Within r²SCAN, the 13 O atoms (those within 4 Å of the defect) at an O vacancy holding one H (charge +1; as H on metal; the missing O was bonded to 1 In and 2 Zn; nearest metals Zn at 2.0 Å, In at 2.1 Å, Zn at 2.3 Å, Ga at 2.8 Å and Ga at 3.0 Å) in amorphous InGaZnO4 (remark: not checked against measurements; a learned potential made the glass; without the cell's charged background, about 0.2 eV higher per unit of positive charge) is found to have a mean initial-state O 1s binding-energy shift (relative to the same atoms without the defect) of 0.15 eV.